Formula	Case	Method	Remark	Quadrupole coupling C_Q of ⁷¹Ga [MHz]	Field-gradient asymmetry η
amorphous InGaZnO4 quenched at 270 K/ps	Ga atom (bonded to 5 O at 1.89 to 1.99 Å), quenched sample no. 4, free of defects	DFT (r2SCAN)	such values missed their lab check; a learned potential made the glass	14.5	0.49